formula; symmetry; theory; shear modulus μ [GPa]; modulus of elasticity [GPa]
LaMg2Bi2 intermetallic; No. 164; r2SCAN+rVV10; 21; 55
cadmium manganese telluride Cd4MnTe5; No. 82; r2SCAN+rVV10; 13; 36
CsPdAs; P21/c; r²SCAN; 12; 31
yttrium nickel aluminum silicide Y2NiAl4Si2; No. 139; r²SCAN; 72; 174
manganese silicide Mn2Si; No. 139; r²SCAN; 90; 215
Nd3Pt2 intermetallic; No. 148; r2SCAN+rVV10; 13; 38
trirutile Fe2TeO6; -; r2SCAN+U; 101; 260
uranium vanadium oxide UV2O6; No. 2; r2SCAN+U; 79; 212